Computed values

With HISS, we obtain for C substituting for O, with H added, near the a-SiO2/a-InGaZnO4 interface (in the amorphous InGaZnO4, 6.4 Å away from interface 2) (remark: one site in one model; shallow levels aren't counted; includes a wider rearrangement of the stack; its depth differs with its charge) a preferred charge state for a Fermi level at the valence band top of amorphous InGaZnO4 of 7 e and a stable charge state with the Fermi level at the conduction band minimum of a-InGaZnO4 of 5 e.